Calculated properties

Q: What does r2SCAN+rVV10 give for a Pb substitutional on Sb (11-fold site) in Ti₂Ru₃Sb₂ (R3m) (sublattice concentration 1/14)?
A: The energy of substitution is 1.49 eV.

Q: What does r2SCAN+D3(BJ)-ATM give for S substituting for Se in Sc4As3Se (Cmmm) (1 in 4)?
A: The energy of substitution is -0.53 eV.

Q: What does HSE06 hybrid DFT give for a P substitutional on Se in Pd₃Tl₂Se₂ (R3̄m) (sublattice concentration 1/8)?
A: The energy of substitution is 0.53 eV.

Q: What does PET-OMat-S (machine-learned potential) give for a Pd substitutional on Ir in MoIr₃ (P6₃/mmc) (sublattice concentration 1/18)?
A: The energy of substitution is 0.71 eV.

Q: What does rev-vdW-DF2 give for a Ru substitutional on Rh in RhTe₆I₃ (R3̄c) (sublattice concentration 1/4)?
A: The energy of substitution is 1.15 eV.

Task: estimate the OFR2 result for Pd substituting for Pt in CaLaPt4 (F-43m) (1 in 16) (remark: doubtful: it includes the strain energy of another functional's geometry).
Answer: energy of substitution 0.41 eV

Task: estimate the DFT (PBEsol) result for a Ga substitutional on Au in AuCu₂Zn (I4/mmm) (sublattice concentration 1/8).
Answer: energy of substitution 0.07 eV

Q: What does r2SCAN+SOC give for a Hf substitutional on Nb in Zr₄NbAu₃ (P4/mmm) (sublattice concentration 1/4) (remark: doubtful: it includes the strain energy of another functional's geometry)?
A: The energy of substitution is -0.15 eV.

Q: What does DFT (PBEsol) give for Fe substituting for Ni (site 1 of 3) in Y4RhNi3 (Pmm2) (1 in 12)?
A: The energy of substitution is 1.18 eV.

Task: estimate the vdW-DF3-opt2 result for an In substitutional on Ge in Ag₂GeS₃ (Cmc2₁) (sublattice concentration 1/6) (remark: doubtful: it includes the strain energy of another functional's geometry).
Answer: energy of substitution -0.03 eV

Q: What does r2SCAN+SOC give for substitutional W in fcc Zr (sublattice concentration 1/27)?
A: The energy of substitution is 1.31 eV.

Q: What does r2SCAN meta-GGA give for a Co substitutional on Pt in PtZn₃ (Pmmn) (sublattice concentration 1/8)?
A: The energy of substitution is 1.82 eV.